Calculated properties

We ran r2SCAN on WC (P-6m2) (WC-type structure, under a constant hydrostatic tension of 2 GPa, in tension along [2-1-10], other stresses relaxed, stress and strain counted from the hydrostatic state) and found that its [0001] lateral strain at a longitudinal tensile strain of 1% is -0.1 %, its [0001] lateral strain at a longitudinal tensile strain of 2.5% is -0.3 %, its [0001] lateral strain at a longitudinal tensile strain of 5% is -0.6 %, its [0001] lateral strain at a longitudinal tensile strain of 7.5% is -0.9 %, its [0001] lateral strain at a longitudinal tensile strain of 10% is -1.1 % and its [0001] lateral strain at a longitudinal tensile strain of 12.5% is -1.4 %.
We ran r2SCAN on Y2O3 (Ia-3) (bixbyite-type structure, in tension along [100], other stresses relaxed) and found that its transverse strain perpendicular to the loading direction and to [010] at 1% tensile strain is -0.3 %, its transverse strain perpendicular to the loading direction and to [010] at 2.5% tensile strain is -0.8 %, its transverse strain perpendicular to the loading direction and to [010] at 5% tensile strain is -1.5 %, its transverse strain perpendicular to the loading direction and to [010] at 7.5% tensile strain is -2.2 %, its transverse strain perpendicular to the loading direction and to [010] at 10% tensile strain is -2.8 % and its transverse strain perpendicular to the loading direction and to [010] at 12.5% tensile strain is -3.3 %.
We ran r2SCAN on BAs (F-43m) (in compression along [110], other stresses relaxed) and found that its [001] lateral strain at a longitudinal compressive strain of 0.8% is 0.2 %, its [001] lateral strain at a longitudinal compressive strain of 2% is 0.4 %, its [001] lateral strain at a longitudinal compressive strain of 4% is 0.9 %, its [001] lateral strain at a longitudinal compressive strain of 6% is 1.3 %, its [001] lateral strain at a longitudinal compressive strain of 8% is 1.8 % and its [001] lateral strain at a longitudinal compressive strain of 10% is 2.1 %.
When GaSb (F-43m) (under a constant hydrostatic pressure of 4 GPa, in tension along [100], other stresses relaxed, stress and strain counted from the hydrostatic state) is calculated with r2SCAN, the [010] lateral strain at a longitudinal tensile strain of 15% is -4.0 %, the [010] lateral strain at a longitudinal tensile strain of 17.5% is -4.5 %, the [010] lateral strain at a longitudinal tensile strain of 20% is -5.0 %, the [010] lateral strain at a longitudinal tensile strain of 22.5% is -5.6 %, the [010] lateral strain at a longitudinal tensile strain of 25% is -6.2 % and the [010] lateral strain at a longitudinal tensile strain of 26.5% is -6.7 %.